DFT results

copper at the Σ5 (210)[001] symmetric tilt grain boundary in fcc iridium, one solute atom per 0.83 nm² | DFT-PBEsol (remark: the same calculation in r2SCAN missed its lab check) | solute segregation energy to the lowest-energy site from a substitutional site in bulk Ir (negative if bound) -0.20 eV